Calculated properties

At the ωB97X-D3(BJ) level, the product complex of the gas-phase ligand exchange AlH(CH3)2 + AlH3 → AlH2(CH3) + AlH2(CH3) (singlet) shows a r_Al–C (bond formed during the reaction) of 1.94 Å and a Mayer bond order of the Al–C bond formed in the reaction of 1.11.

According to ωB97X-D3(BJ), the precursor complex for gas-phase conversion of Al(CH3)3 and SiCl(OSiH3)3 into Al(CH3)2Cl and Si(CH3)(OSiH3)3 (singlet; second reactant: a molecular model of a chloride; surface modeled: silica) has a r(Al–C) of the scissile bond of 1.98 Å, an Al-C Mayer bond order (bond broken by the reaction) of 1.03, a r(Si–Cl) of the scissile bond of 2.04 Å, a Si-Cl Mayer bond order (bond broken by the reaction) of 1.21, a r_Al–Cl (bond formed during the reaction) of 4.93 Å and a Mayer bond order of the Al–Cl bond formed in the reaction of 0.00.